Calculated properties

[PBEsol] Zr₃Pb (space group Cmcm, No. 63): net spin moment = 0.00 μB per atom
[r2SCAN] SrCaTi₂O₆ (space group Ama2, No. 40): net spin moment = 0.00 μB per atom
[r2SCAN+D3] SbBr3 (space group R3): net spin moment = 0.00 μB per atom
[r2SCAN] K2MoO4 (space group Pnma): net spin moment = 0.00 μB per atom
[r2SCAN+rVV10] defect chalcopyrite zinc aluminum telluride: net spin moment = 0.00 μB per atom
[r2SCAN] AcRu₂Ga₂B (space group P4/mmm, No. 123): net spin moment = 0.00 μB per atom
[r2SCAN+rVV10] LiScS₂ (space group R3̄m, No. 166): net spin moment = 0.00 μB per atom
[r2SCAN] K₄BaSi₃O₉ (space group Ama2, No. 40): net spin moment = 0.00 μB per atom
[r2SCAN+D4] gamma-CuI (space group F-43m): net spin moment = 0.00 μB per atom
[r2SCAN] ScHfSb (space group P4/nmm, No. 129): net spin moment = 0.00 μB per atom
[r2SCAN] YPd₂Be₃ (space group Cmmm, No. 65): net spin moment = 0.00 μB per atom
[r2SCAN+rVV10] Cs₂Ti₂GeO₇ (space group P4̄2₁m, No. 113): net spin moment = 0.00 μB per atom
[r2SCAN] Au₃Pb₂Bi (space group P3m1, No. 156): net spin moment = 0.00 μB per atom
[r2SCAN] CsNd2CuSe4 (space group Cmcm) (remark: 4f moments left out): net spin moment = 0.00 μB per atom
[r2SCAN] ThAg2As2 (space group P-3m1): net spin moment = 0.00 μB per atom
[r2SCAN] BaSrGeO4 (space group Pnma): net spin moment = 0.00 μB per atom